First-principles data

Calculations on the reaction Ir(C2H4)(acac)* → Ir(acac)* + C2H4* on Ir(100) (acac: acetylacetonate) with RPBE//rev-vdW-DF2 yield a forward barrier Ea,fwd, referenced to the adsorbed reactant of 1.46 eV.